First-principles data

DFT (PBE) gives Hf$_2$CrRe$_3$ (P6$_3$/mmc) an average volume per atom of 16.8 A^3/atom.